First-principles data

Pd3Si2 (palladium silicide) in #164 | PBEsol | elastic stiffness c33 205.8 GPa | elastic stiffness c44 28.22 GPa | free-carrier plasma energy averaged over all directions 6.705 eV | free-carrier plasma energy in the ab plane 6.763 eV | Drude plasma energy ħω_p along the c axis 6.587 eV | orientation-averaged ρλ product 8.106 10⁻¹⁶ Ω m²